DFT results

We ran HSE06 with charge correction, and PBE+U band edges corrected to HSE06 on Al6Ga30N36 containing phosphorus as an impurity and found that its level above the valence edge is 0.3979 eV and its luminescence energy is 2.92 eV.